compound	symmetry	case	theory	result
MgCdZnTe3	P63mc	-	HSE06 hybrid DFT	computed minimum vertical band gap 1.886 eV; hole effective mass (harmonic mean over directions) 0.340 m₀
Pd2InPb3	Fmm2	-	DFT (PBEsol)	elastic Debye temperature θD 180.9 K
Y5Cu4Al	#123	-	PET-OMat-S (machine-learned potential)	Hill-averaged shear modulus GH 32.06 GPa; Young's modulus E in the Hill approximation 82.98 GPa; stiffness matrix element C11 101.5 GPa; stiffness matrix element C12 48.55 GPa; stiffness matrix element C13 52.83 GPa; stiffness matrix element C33 93.08 GPa
In3Y4BN8	#156	at 5 GPa	HSE06 hybrid DFT	volume 15.2 A^3/atom